DFT results

r2SCAN+rVV10 predicts that In(CH3)3 adsorbate on the bare Cu(100) surface (coverage 0.99 per nm², reacted: split into InCH3 (on Cu) and 2 × CH3 (on Cu), 2 In-C bonds opened) (remark: this method missed its lab check) has a reactive chemisorption energy, gas-phase reference (negative = exothermic) of -1.85 eV.